First-principles data

Compound; System; Theory; Remark; Result
electron-induced heterolytic cleavage SiClBrI → SiBrI⁺ + Cl⁻ in the gas phase; -; ωB97M-V//ωB97X-D3(BJ); not checked against measurements; thermochemical onset at 0 K 8.23 eV
(CH3)3CN overlayer on tetragonal WSi2(112) with Si termination; 1.24 nm² cell; rev-vdW-DF2; "not checked against measurements; the surface itself rearranges; may be far too high, as forms that rebuild the surface were set aside"; adlayer energy of formation normalized per adsorbate, 4.8 adsorbates per nm², reference gases CH4, NH3 and H2 2.94 eV